Simulation summary

Calculations on LiNi$_5$P in P4/mmm (+4.5% uniaxial deformation along [110]) with DFT (r2SCAN) yield a strain averaged over the two transverse directions of -1.520 %.